S migration along the Σ9 (221)[1-10] symmetrical tilt grain boundary in fcc Ir by r2SCAN (remark: this method missed its lab check) => S_Ir–V_Ir pair migration barrier along [1-10] 2.00 eV, S_Ir–V_Ir pair migration barrier along [11-4] 2.06 eV, S interstitial/interstitialcy migration energy, [1-10] direction 0.80 eV, S interstitial/interstitialcy migration energy, [11-4] direction 3.39 eV